| Crystal | Space group | Functional | Average bond length from Mg to its 5 closest atoms [angstrom] |
|---|---|---|---|
| Mg2VO4 | C2/m | HSE06 | 2.016 |